Calculated properties

According to HSE06, the Co₄Ge₆Hf (001) surface (I-42m) (12.8 Å thick) has an E_vac − EF of 5.10 eV.
According to r2SCAN, the (101) surface of HfV2Ga4 (I4/mmm) (8.0 Å film) has an E_vac − EF of 4.66 eV.
At the WC level, the AgBa₄Ca (110) surface (P4/mmm) (11.6 Å thick) shows an E_vac − EF of 0.88 eV.
At the optB88-vdW level, the (11-20) surface of La2BiTe (R-3m) (9.2 Å film) shows an E_vac − EF of 3.40 eV.
According to r2SCAN, a (10-10) surface slab of AsHfRh (thickness t ≈ 11 Å (ordered-cell indices), Zr substitution at the outermost Hf sites) has an E_vac − EF of 3.33 eV.
At the AM05 level, the (100) surface of Pd5Au (C2/m) (6.8 Å film) shows an E_vac − EF of 5.22 eV.
At the vdW-DF3-opt1 level, the Ge₂Nb₂Ni (001) surface (C2/m) (8.2 Å thick) shows an E_vac − EF of 4.27 eV.
At the r2SCAN level, the (100) surface of HfGeS (P4/nmm) (3.6 Å film) shows an E_vac − EF of 4.52 eV.
According to HSE06, the NZnZr₂ (001) surface (Cmcm) (8.8 Å thick) has an E_vac − EF of 3.46 eV.
According to PBEsol, the cubic Pt₃Zr (111) surface (9.2 Å thick) has an E_vac − EF of 5.13 eV.
At the HSE06 level, the CaSr₂Zn₉ (100) surface (C2/m) (9.0 Å thick) shows an E_vac − EF of 2.93 eV.
According to PBEsol, the Ga₂In₂La₃ (010) surface (C2/m) (4.1 Å thick) has an E_vac − EF of 2.72 eV.
According to HSEsol, the CO₅Sc₅ (100) surface (C2/m) (14.2 Å thick) has an E_vac − EF of 2.00 eV.
According to PBEsol, the (001) surface of TaNi6Cu5 (P2/m) (12.2 Å film) has an E_vac − EF of 4.96 eV.
According to LDA, the Mg₂TiZr₂ (110) surface (I4/mmm) (6.4 Å thick) has an E_vac − EF of 3.83 eV.
According to HSE06, the CrHf₂N₄Ti (100) surface (I-4m2) (6.6 Å thick) has an E_vac − EF of 2.38 eV.
According to rVV10, a 2D slab of PtSe₃TaTe (Cm) (4L) (remark: doubtful) has an E_vac − EF of 4.54 eV.
At the r2SCAN level, the TaZn₈ (100) surface (I4/mmm) (12.3 Å thick) shows an E_vac − EF of 4.27 eV.
At the HSE06 level, a (110) surface slab of Au₂MgSc (slab thickness of about 9 Å) shows an E_vac − EF of 3.74 eV.
According to PBEsol, the FeGeY (100) surface (I4/mmm) (8.0 Å thick) has an E_vac − EF of 3.65 eV.
According to r²SCAN+rVV10, the (11-20) surface of TiPdGe (P-6m2) (6.4 Å film) has an E_vac − EF of 4.43 eV.
According to HSE12, the Ga₂RuSc₆ (10-10) surface (P-62m) (6.6 Å thick) has an E_vac − EF of 3.43 eV.
According to r2SCAN, a (110) film of Ba2MgAu (about 8 Å thick (on the ordered crystal's own axes), with Ni for the outermost Au) has an E_vac − EF of 2.31 eV.
At the HSE06 level, a 2D slab of NbS₂ shows an E_vac − EF of 5.50 eV.
At the r²SCAN+SOC level, the Al₅Rh₄Ru (101) surface (P4/mmm) (11.7 Å thick) shows an E_vac − EF of 3.87 eV.
At the HSE06 level, the (010) surface of BaPd5Ga2 (Immm) (10.6 Å film) shows an E_vac − EF of 3.73 eV.
According to TASK, the PbS₃Sn₂ (11-20) surface (P-3m1) (6.1 Å thick) has an E_vac − EF of 3.59 eV.
According to HISS, a (001) surface slab of GeMnY (thickness t ≈ 14 Å (ordered-cell indices), Mg substitution at the outermost Y sites) (remark: doubtful) has an E_vac − EF of 3.47 eV.
According to LDA, the CuGePSe (11-20) surface (R3m) (17.3 Å thick) has an E_vac − EF of 4.87 eV.
According to HSE06, the AgCuLa₂ (110) surface (P4/mmm) (10.5 Å thick) has an E_vac − EF of 2.85 eV.
According to HSE06, the Cu₂LaMg (10-10) surface (P6₃/mmc) (4.0 Å thick) has an E_vac − EF of 2.83 eV.
According to r²SCAN+SOC, the AlMo₄Nb₅ (110) surface (P4/mmm) (9.1 Å thick) has an E_vac − EF of 4.60 eV.